| Formula | Space group | Case | Method | Remark | Result |
|---|---|---|---|---|---|
| polar orthorhombic (Pca21) Hf0.5Zr0.5O2 with Gd on 12.5% of the cation sites and Nb on 12.5% of the cation sites | - | stress-free, one quasi-random Hf12Zr12Gd4Nb4O64 cell, single domain, axis 1 the long one and 3 along the polarization as counted from fluorite | HSE06 | not checked against measurements | piezoelectric coefficient e33 -2.39 C/m²; piezoelectric coefficient e31 -3.82 C/m²; piezoelectric coefficient e32 -2.56 C/m²; piezoelectric coefficient e15 -0.56 C/m²; piezoelectric coefficient e24 0.65 C/m² |
| aqueous cleavage of the Si-H bond of Si(SiH3)(CH3)(OH)-H (a cluster model of silicon with carbon) by HF | - | associative pathway, 3 additional explicit waters, etchant concentration 1 mol/L | LC-ωPBE-D3(BJ)/SMD//B3LYP-D4 | this method missed its lab check | ΔG‡(25 °C, largest rise from reactants or any earlier minimum) 74.5 kJ mol⁻¹; log10 of the Eyring rate constant per bond (s⁻¹) at 25 °C and 1 M etchant -0.3 |
| Rh(CO) adsorbed on the Al/Rh termination of RhAl(110) | - | - | rev-vdW-DF2 | - | closest Rh(ads)–Al(surf) contact 2.37 Å; shortest Rh_ads–Rh_surf distance 2.83 Å; intramolecular Rh–C bond length of the adsorbed species 1.86 Å; intramolecular C–O bond length of the adsorbed species 1.16 Å |
| free pair of neutral silver and iodine atoms | - | CM-frame energies, classical scattering off the repulsive wall of the lowest electronic state found | scalar-relativistic LDA | not checked against measurements | momentum-transfer cross section at 100 eV 5.32 Å²; momentum-transfer cross section at 300 eV 3.54 Å²; momentum-transfer cross section at 1000 eV 2.02 Å²; momentum-transfer cross section at 3000 eV 1.10 Å² |
| clean Mo(110) surface | - | C atom (bonded to H and 2 C, and to Mo of the surface) of intact adsorbed (benzene)(1,3-cyclohexadiene)ruthenium, surface coverage 0.89 nm⁻² | PBEsol ΔSCF on r2SCAN+rVV10 geometries | its lab check passed, but had no case like this; partly dissociated, with a bond stretched by over 18% | binding energy of the C 1s photoemission line (zero at the Fermi level, calibrated using one measured line) 283.77 eV |
| BeO (beryllia) | P63mc | slip by 1/3[-12-10] on (10-10), interplanar spacing 1.55 Å at the slip plane | r²SCAN | not checked against measurements | unstable stacking fault energy γ_usf with relaxation only normal to the slip plane 2681 mJ/m²; normalized displacement at the GSFE curve maximum, with atoms relaxed only normal to the fault plane 0.5; theoretical shear strength from the maximum slope of the γ-surface slip path, with relaxation only perpendicular to the slip plane 34.36 GPa |
| Al2La | Fd-3m | 0.2 at.% excess La | r2SCAN + dilute-defect thermodynamics | this method missed its lab check on diffusion in compounds | Q_eff (E_f + Em) for diffusion via Al vacancies at 300 °C 1.64 eV; Q_eff (E_f + Em) for diffusion via La vacancies at 300 °C 3.36 eV; effective activation energy for diffusion via the Al antisite-vacancy pair at 300 °C (formation + migration) 7.93 eV; effective activation energy for diffusion via the La antisite-vacancy pair at 300 °C (formation + migration) 1.72 eV; Q2V,eff at 300 °C (E_f,2V + Em,2V) 4.05 eV; Q_eff (300 °C, Al interstitial, formation + migration) 3.67 eV |
| amorphous ternary oxide containing indium and gallium in a mole ratio of 1 to 5 | - | Ga atom (neighbours O at 1.88, 1.89, 1.90, 1.95 and 2.01 Å; nearest metal Ga at 2.83 Å; 4.64 Å from the defect) at interstitial H (charge 0; as a hydroxyl; nearest metals Ga at 2.1 Å, Ga at 2.4 Å, In at 2.7 Å, Ga at 2.7 Å and Ga at 3.3 Å) | HSE06 on r2SCAN geometries | not checked against measurements; a learned potential made the glass; this method's Ga and In couplings were 30 to 70% too small in two measured radicals; the isotropic part lacks core polarization; this form is never the stable one in HSE06 | isotropic average Tr(A)/3 of the ⁶⁹Ga hyperfine tensor 96.0 MHz; gallium-69 principal hyperfine value of least magnitude 93.0 MHz; ⁶⁹Ga hyperfine tensor eigenvalue of second-largest magnitude 93.0 MHz; largest-magnitude principal value of the ⁶⁹Ga hyperfine tensor 103 MHz |
| amorphous Al2O3 with 7.2 OH per nm² | - | reaction Mo(MeCp)(CO)2(NO) → Mo(MeCp)(CO)(NO)* + CO (Mo(MeCp)(CO)2(NO) = dicarbonyl(methylcyclopentadienyl)(nitrosyl)molybdenum) at a full inhibitor layer of acetylacetone (enol) (bound by Hacac + OH* → C5H7O2* + H2O; 3.6 per nm²), less one molecule per cell,, 1.11 nm² cell, gas at 10 Pa | transition-state theory on optB88-vdW//r2SCAN+rVV10 | not checked against measurements; one patch of a glass that a learned potential made; the slab has a lower form; with estimated vibrations | log10 k_fwd (k_fwd in s⁻¹, adsorbed reactant) at 250 °C -8.3 |
| reaction Rh(acac)* → Rh(CH3C(O)CHC(CH2)O)* + H* on Rh(211) | - | acac: acetylacetonate | harmonic transition-state theory on rev-vdW-DF2 | this method missed its lab check on barriers | log10 k_fwd (s⁻¹) at 200 °C 9.5; log10 k_fwd (s⁻¹) at 300 °C 10.0; log10 k_fwd (s⁻¹) at 400 °C 10.4; log10(k_rev/s⁻¹) at 300 °C, per site at unit coverages 4.8 |
| zinc-blende gallium(III) phosphide | F-43m | gallium monovacancy, charge 0, spin 3/2, about Td symmetry, nucleus: P with 3 Ga at 2.36 Å, with the most spin, mean of 4 alike | HSE06 | the isotropic part lacks core polarization | isotropic ³¹P hyperfine coupling constant 160 MHz; anisotropic part of the ³¹P hyperfine tensor, (A∥ − a_iso)/2 58.8 MHz |
| dissociative electron ionisation of an isolated SnCl2(NH2) molecule giving neutral SnCl(NH2), Cl⁺ and 2 outgoing electrons | - | - | CCSD(T)//ωB97X-D3(BJ) | not checked against measurements | minimum energy thermochemically required for the reaction at 0 K 14.75 eV |
| AlMe2Cl adsorbed on bare monoclinic HfO2(-111) | - | coverage 0.76 per nm², intact | HSE06-D3//r2SCAN+rVV10 | not checked against measurements | E_ads (vs. ½ [AlMe2Cl]2) -2.37 eV |
| SiC (silicon carbide) | F-43m | Ti on Si's site at the antiphase boundary on (110), after a lateral shift from the ideal structure, charge state 0 | HSE06 on r2SCAN geometries | not checked against measurements; the reference site may not be converged | ΔE_seg (site adjacent to the fault plane, nearest position, negative = segregation favored) 0.403 eV; minimum segregation energy among sites near the fault, negative if attractive -0.328 eV |
| elementary step cyclo[C(C)CHCHCHCH]* → cyclo[C(C)CCHCHCH]* + H* on the Ir(111) surface | - | - | optB88-vdW//rev-vdW-DF2 | the same calculation in rev-vdW-DF2 missed its lab check | energy barrier for the surface reaction from the adsorbed initial state 0.96 eV |
| α-cristobalite SiO2(101) with 4.9 single silanols per nm² | - | Cl atom (in Cl2Si; bonded to Si; one of 2 alike) of reacted SiCl2 (turned into Cl2HOSi (with OH from the slab, on Si)), coverage 0.61 per nm² | r2SCAN ΔSCF on r2SCAN+rVV10 geometries | its lab check passed, but had no case like this; other products may be lower | BE(Cl 2p3/2) relative to E_vac of the surface prior to adsorption (single-line experimental calibration) 205.56 eV |
| the reaction SiFI3* → SiFI2* + I* on Si-terminated hexagonal MoSi2(10-11) | - | - | RPBE//rev-vdW-DF2 | the reactant is unbound in this method, so this means little | energy barrier for the surface reaction from the adsorbed initial state 0.64 eV |
| the aqueous cleavage of the Si-Sn bond of SiH2(OH)-SnH3 (a cluster model of SiGeSn) by water | - | 3 further explicit waters, in pure water, direct path with no adduct | DLPNO-CCSD(T)/CBS//B3LYP-D4 plus ωB97M-V/SMD solvation | this method missed its lab check | ΔG‡(25 °C, largest rise from reactants or any earlier minimum) 65.3 kJ mol⁻¹; log10 k (Eyring, per bond, k in s⁻¹, 25 °C, pure water) 1.4 |
| RuAl | Pm-3m | randomly placed interstitial C atoms, 6.1 per 100 lattice sites | PBEsol | - | typical nearest-neighbour C–C separation 3.83 Å; typical nearest-neighbor distance from C to Al 1.94 Å; typical nearest-neighbor distance from C to Ru 2.01 Å; typical nearest-neighbour Al–Al separation 2.91 Å; typical nearest-neighbor distance from Al to Ru 2.55 Å; typical nearest-neighbour Ru–Ru separation 2.90 Å |
| Si(111) with one Cl on each top Si atom | - | etch step (*Si)SiCl3 → *SiCl + SiCl2(g) (SiCl2 leaving; once the site has reacted with 2 HCl), 1.15 nm² supercell | r2SCAN+rVV10 | not checked against measurements; includes the strain of a crowded layer | ΔE to the adsorbed final state, prior to desorption 0.12 eV |
| CrB-type AlZr | Cmcm | Fuchs–Sondheimer p = 0, no grain-boundary scattering, averaged over orientations | r2SCAN + a Boltzmann size-effect model | not checked against measurements; its bulk resistivity comes from a calculation that missed its lab check | electrical resistivity at T = 295 K for a square cross-section interconnect line with 5 nm width 72.3 micro-ohm cm; electrical resistivity at T = 295 K for a square cross-section interconnect line with 10 nm width 53.7 micro-ohm cm; electrical resistivity at T = 295 K for a square cross-section interconnect line with 20 nm width 44.6 micro-ohm cm; electrical resistivity at T = 295 K for a square cross-section interconnect line with 50 nm width 39.5 micro-ohm cm |
| amorphous In-Ga-Zn oxide (In:Ga:Zn = 4:1:1) | - | In atom (bonded to 6 O at 2.15 to 2.31 Å), defect-free, quenched sample 1 | r²SCAN | such values missed their lab check, which had only other elements; a learned potential made the glass | ¹¹⁵In C_Q -164 MHz; η (EFG) 0.72 |
| CH2 + CH⁺ product channel in the gas-phase dissociation of C2H3⁺ | - | parent molecule: vinyl radical | ωB97M-V//ωB97X-D3(BJ) | not checked against measurements | ΔE_diss(0 K) 9.26 eV |
| atomic O adsorbed on hydroxylated β-Ga2O3(010), with 5.8 terminal OH and 5.8 bridging OH per nm² | - | coverage of 0.73 nm⁻² | r2SCAN+rVV10 | not checked against measurements; at best metastable, as a reacted form is lower in r2SCAN+rVV10; a bond of the surface opens | adsorption energy, defined as E(adsorbate/surface) − E(surface) − E(free adsorbate) -1.74 eV; binding energy relative to ½ O2 (negative = more stable than ½ O2) 1.09 eV |